* perite (PbBiO<sub>2</sub>Cl), -3% (100) biaxial strain: GGA-PBEsol E(ε) − E(0) 15.12 meV per atom, average in-plane stress (σ<sub>xx</sub> + σ<sub>yy</sub>)/2 (tensile > 0) -4.236 GPa
* Hf<sub>2</sub>ZrN<sub>2</sub> in R-3m, #166, -1.2% (10-10) biaxial strain: PET-OMAD-S (machine-learned potential) E(ε) − E(0) 4.800 meV per atom, average in-plane stress (σ<sub>xx</sub> + σ<sub>yy</sub>)/2 (tensile > 0) -4.769 GPa
* Al<sub>3</sub>PN<sub>2</sub> in Cmc2<sub>1</sub>, #36, -3% [001] uniaxial strain: GGA-PBE E(ε) − E(0) 8.316 meV per atom, tension-positive uniaxial stress -6.470 GPa
* w-aluminum nitride, +1.5% (0001) biaxial strain: LAK E(ε) − E(0) 7.028 meV per atom, average in-plane stress (σ<sub>xx</sub> + σ<sub>yy</sub>)/2 (tensile > 0) 7.077 GPa
* molybdenum sulfide selenide (MoSeS) in C2/m, #12, -2% (100) biaxial strain: GFN1-xTB (tight binding) (remark: doubtful: it relaxed to a cell whose proportions differ from the given one's by over 8%) E(ε) − E(0) 8.291 meV per atom, average in-plane stress (σ<sub>xx</sub> + σ<sub>yy</sub>)/2 (tensile > 0) -3.608 GPa
* KNaFeF<sub>4</sub> in I4mm, #107, -1% [001] uniaxial strain: SevenNet-l3i5+D3(BJ) (machine-learned potential) E(ε) − E(0) 0.352 meV per atom, tension-positive uniaxial stress -0.751 GPa
* Sc2InN3 in I4/mmm, +1.5% uniaxial strain along [110]: MACE-MPA-0+D3(BJ) (machine-learned potential) E(ε) − E(0) 2.264 meV per atom, tension-positive uniaxial stress 4.032 GPa
* Y<sub>2</sub>ZrO<sub>5</sub> in Pnma, #62, uniaxial strain ∥ [001]: +3%, transverse dimensions constant: MACE-MPA-0 (machine-learned potential) E(ε) − E(0) 6.747 meV per atom, tension-positive uniaxial stress 4.628 GPa
* Ni<sub>4</sub>Si<sub>3</sub>Ge in Pm, #6, +3% [100] uniaxial strain: PET-MAD-S 1.6 (machine-learned potential) E(ε) − E(0) 3.861 meV per atom, tension-positive uniaxial stress 3.277 GPa
* HfMoCo<sub>2</sub>Si<sub>2</sub> in Pmc2<sub>1</sub>, #26, -0.75% (001) biaxial strain: PET-MAD-S 1.6 (machine-learned potential) E(ε) − E(0) 1.698 meV per atom, average in-plane stress (σ<sub>xx</sub> + σ<sub>yy</sub>)/2 (tensile > 0) -2.763 GPa
* ZrPtSi in Pnma, #62, applied [001]–[010] shear of +3.6%: MACE-MPA-0 (machine-learned potential) E(ε) − E(0) 7.365 meV per atom, stress in shear 3.933 GPa
* GeSiO4 in Cmmm, +2% biaxial strain in the (100) plane: PET-MAD-S 1.6+D3(BJ) (machine-learned potential) E(ε) − E(0) 14.32 meV per atom, average in-plane stress (σ<sub>xx</sub> + σ<sub>yy</sub>)/2 (tensile > 0) 12.97 GPa
* MgZnO<sub>2</sub> in P4/mmm, #123, (100) in-plane biaxial strain of -2.25%, no out-of-plane cell relaxation: revPBE+D3(BJ) E(ε) − E(0) 12.79 meV per atom, average in-plane stress (σ<sub>xx</sub> + σ<sub>yy</sub>)/2 (tensile > 0) -10.06 GPa
* PrMnCo in Ima2, #46, -1.2% (001) biaxial strain: MACE-MPA-0 (machine-learned potential) (remark: doubtful: it relaxed to a cell whose proportions differ from the given one's by over 8%) E(ε) − E(0) 1.466 meV per atom, average in-plane stress (σ<sub>xx</sub> + σ<sub>yy</sub>)/2 (tensile > 0) -1.124 GPa
* BaSrNb<sub>2</sub>O<sub>6</sub> in P4/mmm, #123, -1.5% (001) biaxial strain: GGA-PBEsol (remark: doubtful) E(ε) − E(0) 7.601 meV per atom
* Zn<sub>2</sub>SeTe in P-4m2, #115, -1% [110] uniaxial strain: PET-MAD-S 1.6+D3(BJ) (machine-learned potential) E(ε) − E(0) 0.419 meV per atom, tension-positive uniaxial stress -0.494 GPa
* SnGe<sub>3</sub>S<sub>2</sub>Se<sub>2</sub> in Pm, #6, +1.6% (001) biaxial strain: rVV10 E(ε) − E(0) 3.148 meV per atom, average in-plane stress (σ<sub>xx</sub> + σ<sub>yy</sub>)/2 (tensile > 0) 1.217 GPa
* half-Heusler TiPtGe in F-43m, +1.6% uniaxial strain along [001]: PET-OMAD-S (machine-learned potential) E(ε) − E(0) 1.432 meV per atom, tension-positive uniaxial stress 1.701 GPa
* titanium orthosilicate (TiSiO<sub>4</sub>) in Cmmm, #65, (010) in-plane biaxial strain of +1.6%, no out-of-plane cell relaxation: rigid-ion Morse (force field) E(ε) − E(0) 10.29 meV per atom, average in-plane stress (σ<sub>xx</sub> + σ<sub>yy</sub>)/2 (tensile > 0) 10.57 GPa
* Mg<sub>3</sub>Zn<sub>2</sub>S<sub>5</sub> in Immm, #71, -3% [010] uniaxial strain: GGA-PBE E(ε) − E(0) 7.089 meV per atom, tension-positive uniaxial stress -4.156 GPa
* Ga<sub>2</sub>AlAs<sub>3</sub> in Imm2, #44, -2% (001) biaxial strain: GGA-PBEsol (remark: doubtful) E(ε) − E(0) 6.873 meV per atom
* RbZn<sub>4</sub>As<sub>3</sub> in P4/mmm, #123, -1.6% [110] uniaxial strain: PBEsol+D3(BJ) E(ε) − E(0) 0.836 meV per atom, tension-positive uniaxial stress -0.715 GPa
* wurtzite ZnTe in P63mc, +3% biaxial strain in the (0001) plane: GGA-PBEsol E(ε) − E(0) 15.32 meV per atom, average in-plane stress (σ<sub>xx</sub> + σ<sub>yy</sub>)/2 (tensile > 0) 2.860 GPa
* Ge<sub>2</sub>Bi<sub>2</sub>Te<sub>5</sub> in Cm, #8, (010) in-plane biaxial strain of +3%, no out-of-plane cell relaxation: PET-OMAD-S (machine-learned potential) E(ε) − E(0) 11.86 meV per atom, average in-plane stress (σ<sub>xx</sub> + σ<sub>yy</sub>)/2 (tensile > 0) 1.794 GPa